Q: What does MS2 give for WMoRu5Ir [Amm2] (+2.4% shear strain between [100] and [001])?
A: The near-Fermi-level density of states (DOS, window half-width ≈ 0.2 eV) is 0.787 states/eV per atom, the strain energy per atom is 4.986 meV atom⁻¹ and the shear component of the stress tensor is 4.774 GPa.

Task: estimate the DFT (LDA) result for CrTaS₄ [#187].
Answer: near-Fermi-level density of states (DOS, window half-width ≈ 0.2 eV) 0.429 states/eV per atom